{"formula": "MoMnNaF₆", "sg": "P-31c, no. 163", "xc": "r2SCAN+U", "electron occupation of the 3d subshell per manganese atom": 5.1, "normalized first moment of the occupied Mn 3d projected density of states about the VBM [eV]": -1.95, "electron occupation of the 4d subshell per molybdenum atom": 3.8, "normalized first moment of the occupied Mo 4d projected density of states about the VBM [eV]": -2.51, "electron occupation of the 2p subshell per fluorine atom": 5.7, "normalized first moment of the occupied F 2p projected density of states about the VBM [eV]": -4.43}
{"formula": "Sn₂AuZr", "sg": "P4/nmm, no. 129", "xc": "r²SCAN", "electron occupation of the 5p subshell per tin atom": 2.8, "Sn 5p-band center vs. E_F (occupied states) [eV]": -3.34}
{"formula": "CdAg₂GeS₄", "sg": "Pna2₁, no. 33", "xc": "r²SCAN", "electron occupation of the 4d subshell per silver atom": 9.8, "normalized first moment of the occupied Ag 4d projected density of states about the VBM [eV]": -2.82, "electron occupation of the 4d subshell per cadmium atom": 10, "normalized first moment of the occupied Cd 4d projected density of states about the VBM [eV]": -8.17, "electron occupation of the 4s subshell per germanium atom": 1.2, "normalized first moment of the occupied Ge 4s projected density of states about the VBM [eV]": -10.43}
{"formula": "EuGe₂", "sg": "Cmmm, no. 65", "xc": "r²SCAN", "electron occupation of the 4p subshell per germanium atom": 2.7, "Ge 4p-band center vs. E_F (occupied states) [eV]": -3.32}
{"formula": "In₂VTi", "sg": "P4/mmm, no. 123", "xc": "r²SCAN", "electron occupation of the 5p subshell per indium atom": 2.4, "In 5p-band center vs. E_F (occupied states) [eV]": -3.30}
{"formula": "MgMn2Pd9", "sg": "P4/mmm", "xc": "r²SCAN", "electron occupation of the 3d subshell per manganese atom": 5.4, "Mn 3d-band center vs. E_F (occupied states) [eV]": -2.93, "electron occupation of the 4d subshell per palladium atom": 9.4, "Pd 4d-band center vs. E_F (occupied states) [eV]": -2.65}
{"formula": "Bi₄Ba₂Sb", "sg": "I4/mmm, no. 139", "xc": "r2SCAN+rVV10", "electron occupation of the 5s subshell per antimony atom": 1.9, "Sb 5s-band center vs. E_F (occupied states) [eV]": -8.87, "electron occupation of the 5p subshell per antimony atom": 3.7, "Sb 5p-band center vs. E_F (occupied states) [eV]": -2.27}
{"formula": "Zr2IrPt", "sg": "Pmc21", "xc": "r²SCAN", "electron occupation of the 4d subshell per zirconium atom": 2.9, "Zr 4d-band center vs. E_F (occupied states) [eV]": -2.77, "electron occupation of the 5d subshell per iridium atom": 8.0, "Ir 5d-band center vs. E_F (occupied states) [eV]": -3.01, "electron occupation of the 5d subshell per platinum atom": 8.9, "Pt 5d-band center vs. E_F (occupied states) [eV]": -4.04}
{"formula": "CuMg", "sg": "R-3m, no. 166", "xc": "r²SCAN", "electron occupation of the 3d subshell per copper atom": 9.8, "Cu 3d-band center vs. E_F (occupied states) [eV]": -3.10}
{"formula": "SnNi₃La₂Ge₄", "sg": "P-4m2, no. 115", "xc": "r²SCAN", "electron occupation of the 5d subshell per lanthanum atom": 2.3, "La 5d-band center vs. E_F (occupied states) [eV]": -2.95, "electron occupation of the 4f subshell per lanthanum atom": 0.2, "La 4f-band center vs. E_F (occupied states) [eV]": -1.86, "electron occupation of the 3d subshell per nickel atom": 8.9, "Ni 3d-band center vs. E_F (occupied states) [eV]": -1.98}
{"formula": "PtTbSi", "sg": "Pnma, no. 62", "xc": "r²SCAN", "electron occupation of the 5d subshell per terbium atom": 2.2, "Tb 5d-band center vs. E_F (occupied states) [eV]": -2.98, "electron occupation of the 5d subshell per platinum atom": 8.9, "Pt 5d-band center vs. E_F (occupied states) [eV]": -3.96, "electron occupation of the 3p subshell per silicon atom": 3.0, "Si 3p-band center vs. E_F (occupied states) [eV]": -3.31}
{"formula": "Sr₂Cs₃Br₂Cl₅", "sg": "I4/mmm, no. 139", "xc": "r2SCAN+rVV10", "electron occupation of the 5p subshell per cesium atom": 6.0, "normalized first moment of the occupied Cs 5p projected density of states about the VBM [eV]": -6.39, "electron occupation of the 4p subshell per bromine atom": 5.8, "normalized first moment of the occupied Br 4p projected density of states about the VBM [eV]": -0.25, "electron occupation of the 3p subshell per chlorine atom": 5.8, "normalized first moment of the occupied Cl 3p projected density of states about the VBM [eV]": -1.34}
{"formula": "TlTaP₂O₈", "sg": "C2/m, no. 12", "xc": "r²SCAN", "electron occupation of the 3p subshell per phosphorus atom": 1.1, "normalized first moment of the occupied P 3p projected density of states about the VBM [eV]": -5.28, "electron occupation of the 2p subshell per oxygen atom": 5.0, "normalized first moment of the occupied O 2p projected density of states about the VBM [eV]": -3.10}
{"formula": "Sn₃Sb₄", "sg": "P-43m, no. 215", "xc": "r2SCAN+rVV10", "electron occupation of the 5s subshell per tin atom": 1.4, "normalized first moment of the occupied Sn 5s projected density of states about the VBM [eV]": -7.53, "electron occupation of the 5p subshell per tin atom": 2.5, "normalized first moment of the occupied Sn 5p projected density of states about the VBM [eV]": -3.24, "electron occupation of the 5s subshell per antimony atom": 1.7, "normalized first moment of the occupied Sb 5s projected density of states about the VBM [eV]": -8.87}
{"formula": "In₂AgY", "sg": "I4/mmm, no. 139", "xc": "r²SCAN", "electron occupation of the 4d subshell per yttrium atom": 2.3, "Y 4d-band center vs. E_F (occupied states) [eV]": -2.18, "electron occupation of the 4d subshell per silver atom": 9.7, "Ag 4d-band center vs. E_F (occupied states) [eV]": -5.26, "electron occupation of the 5s subshell per indium atom": 1.2, "In 5s-band center vs. E_F (occupied states) [eV]": -5.56}
{"formula": "ThCs₂F₆", "sg": "Immm, no. 71", "xc": "r²SCAN", "electron occupation of the 5p subshell per cesium atom": 5.9, "normalized first moment of the occupied Cs 5p projected density of states about the VBM [eV]": -4.26, "electron occupation of the 6d subshell per thorium atom": 1.1, "normalized first moment of the occupied Th 6d projected density of states about the VBM [eV]": -1.95, "electron occupation of the 5f subshell per thorium atom": 0.6, "normalized first moment of the occupied Th 5f projected density of states about the VBM [eV]": -0.94}
{"formula": "Sr2SnSe3", "sg": "Immm", "xc": "r2SCAN+rVV10", "electron occupation of the 5s subshell per tin atom": 1.9, "normalized first moment of the occupied Sn 5s projected density of states about the VBM [eV]": -5.52, "electron occupation of the 5p subshell per tin atom": 1.7, "electron occupation of the 4p subshell per selenium atom": 5.1, "normalized first moment of the occupied Se 4p projected density of states about the VBM [eV]": -2.18}
{"formula": "TiLa₂O₅", "sg": "Pnma, no. 62", "xc": "r²SCAN", "electron occupation of the 5d subshell per lanthanum atom": 1.1, "normalized first moment of the occupied La 5d projected density of states about the VBM [eV]": -2.17, "electron occupation of the 4f subshell per lanthanum atom": 0.2, "normalized first moment of the occupied La 4f projected density of states about the VBM [eV]": -1.12, "electron occupation of the 3d subshell per titanium atom": 2.0, "normalized first moment of the occupied Ti 3d projected density of states about the VBM [eV]": -2.74}
{"formula": "ZnNi₂", "sg": "P2/m, no. 10", "xc": "r²SCAN", "electron occupation of the 3d subshell per nickel atom": 8.9, "Ni 3d-band center vs. E_F (occupied states) [eV]": -1.84, "electron occupation of the 3d subshell per zinc atom": 10, "Zn 3d-band center vs. E_F (occupied states) [eV]": -7.42}
{"formula": "Pa₄SrO₁₀", "sg": "I4/mmm, no. 139", "xc": "r²SCAN", "electron occupation of the 6d subshell per protactinium atom": 1.5, "Pa 6d-band center vs. E_F (occupied states) [eV]": -6.67, "electron occupation of the 5f subshell per protactinium atom": 1.6, "Pa 5f-band center vs. E_F (occupied states) [eV]": -3.96, "electron occupation of the 2p subshell per oxygen atom": 4.7, "O 2p-band center vs. E_F (occupied states) [eV]": -5.56}
{"formula": "CeAgP4O12", "sg": "P21/c", "xc": "r2SCAN+U", "electron occupation of the 3p subshell per phosphorus atom": 1.0, "normalized first moment of the occupied P 3p projected density of states about the VBM [eV]": -7.69, "electron occupation of the 2p subshell per oxygen atom": 4.7, "normalized first moment of the occupied O 2p projected density of states about the VBM [eV]": -5.40}
{"formula": "ZnGdKSe₃", "sg": "Cmcm, no. 63", "xc": "r2SCAN+rVV10", "electron occupation of the 3p subshell per potassium atom": 6.0, "normalized first moment of the occupied K 3p projected density of states about the VBM [eV]": -13.23, "electron occupation of the 5d subshell per gadolinium atom": 1.9, "electron occupation of the 4f subshell per gadolinium atom": 7.1, "normalized first moment of the occupied Gd 4f projected density of states about the VBM [eV]": -4.35, "electron occupation of the 3d subshell per zinc atom": 10}
{"formula": "MgZrPd2Bi2", "sg": "I-42d", "xc": "r²SCAN", "electron occupation of the 4d subshell per zirconium atom": 2.9, "Zr 4d-band center vs. E_F (occupied states) [eV]": -2.72, "electron occupation of the 4d subshell per palladium atom": 9.3, "Pd 4d-band center vs. E_F (occupied states) [eV]": -4.09, "electron occupation of the 6s subshell per bismuth atom": 1.7, "Bi 6s-band center vs. E_F (occupied states) [eV]": -11.76}
{"formula": "C2H6N4S", "sg": "C2/c", "xc": "r2SCAN+rVV10", "electron occupation of the 3p subshell per sulfur atom": 4.5, "normalized first moment of the occupied S 3p projected density of states about the VBM [eV]": -1.21}